Simulation summary

GeSnSSe (Pmm2) by HSE06 => calculated band gap 0.68 eV
C6H4ClNO2 (P1), at 2 GPa by HSE06+D3(BJ) => lowest optical phonon at the zone centre (negative if imaginary) 74.00 cm⁻¹